DFT results

At the HSE06 ΔSCF on r²SCAN+rVV10 geometries level, a surface Zr atom (bonded to 8 O; 1.9 Å below the adsorbate-free surface's top heavy atom) beside intact adsorbed BCl3 on hydroxylated monoclinic ZrO2(-111), with 4.5 bridging OH per nm² (coverage 0.75 per nm²) (remark: its lab check passed, but had no case like this; its calibration, in a metal, may not carry over; a bond of the surface opens; less sure for a transition metal in a compound) shows a core-level Zr 3d5/2 binding energy (from the vacuum level of the adsorbate-free surface, calibrated to one measured line) of 186.33 eV.